{"formula": "cubic Cr3Ge", "sg": "No. 223", "case": "Al_Cr defect, 1 of 24 replaced", "xc": "SG4", "DOS near E_F (about ±0.4 eV) [states/eV per atom]": 0.770}
{"formula": "monoclinic WMo2S6", "sg": "No. 8", "case": "S_Mo^× defect, 36-atom supercell, referenced to the pure elements", "xc": "r2SCAN+D3(BJ)", "ΔE_f [eV]": 6.35}
{"formula": "AuGa", "sg": "P63/mmc", "case": "(11-20) surface, 5.8 Å film", "xc": "r2SCAN+SOC", "DOS near E_F (about ±0.2 eV) [states/eV per atom]": 0.431}
{"formula": "alpha-Ti2O3", "case": "Sn_Ti defect, 1 of 16 replaced", "xc": "LDA", "DOS near E_F (about ±0.4 eV) [states/eV per atom]": 0.516}